First-principles data

Calculations on the reaction Ru(acac)3 → Ru(acac)2* + acac* (Ru(acac)3 = tris(acetylacetonato)ruthenium) on bare Ru(0001) (1.57 nm² cell, gas at 10 Pa) with transition-state theory on optB88-vdW//r²SCAN+rVV10 (remark: r2SCAN+rVV10 missed its lab check on sticking probabilities; a higher saddle may lie on the way; crowded by its periodic images; the adsorbed molecule has a nearly broken bond) yield a log10(k/s⁻¹) from the adsorbed state at 250 °C of 2.8.
With transition-state theory on ωB97M-V//r²SCAN+rVV10, we obtain for the reaction O-[C3H9Si]* + AlH3(NMe3) → O-AlH2(NMe3)* + [C3H9Si]H (AlH3(NMe3) = trihydrido(trimethylamine)aluminium) at a full inhibitor layer of (dimethylamino)trimethylsilane (bound by SiMe3(NMe2) + H* → SiC3H9* + C2H7N; 0.7 per nm²) on methyl-functionalized amorphous SiO2 (model of SiOCH) with 2.8 Si-CH3/nm² and 1.4 OH/nm² (1.45 nm² surface unit cell, gas-phase pressure of 10 Pa) (remark: not checked against measurements; an unconfirmed saddle; one patch of a glass that a learned potential made; the slab may have a lower form; with estimated vibrations) a log10(k/s⁻¹) from the adsorbed state at 250 °C of 2.1.
With transition-state theory on rev-vdW-DF2//r²SCAN+rVV10, we obtain for the reaction Hf(MeCp)2Me2 → Hf(MeCp)Me2* + MeCp* (Hf(MeCp)2Me2 = dimethylbis(methylcyclopentadienyl)hafnium) at a full inhibitor layer of butanethiol (bound by BuSH → C4H9S* + ½ H2; 6.1 per nm²), less one molecule per cell, on bare W(110) (1.48 nm² cell, gas at 10 Pa) (remark: not checked against measurements; from a constrained structure, not a true saddle; the inhibitors move aside, over an unknown barrier; the reference layer relaxed to a lower form; with estimated vibrations) a log10(k/s⁻¹) from the adsorbed state at 250 °C of -50.1.
Calculations on the reaction O-[C2H6ClSi]* + Hf(NMe2)4 → O-Hf(NMe2)3* + [C2H6ClSi]NMe2 (Hf(NMe2)4 = tetrakis(dimethylamido)hafnium) at a full inhibitor layer of dichlorodimethylsilane (bound by SiMe2Cl2 + H* → SiC2H6Cl* + HCl; 3.3 per nm²), less one molecule per cell, on amorphous HfO2 film surface with an areal OH density of 6.7/nm² (1.19 nm² surface unit cell, gas-phase pressure of 10 Pa) with transition-state theory on rev-vdW-DF2//r²SCAN+rVV10 (remark: not checked against measurements; an unconfirmed saddle; one patch of a glass that a learned potential made; with estimated vibrations) yield a log10(k/s⁻¹) from the adsorbed state at 250 °C of -8.1.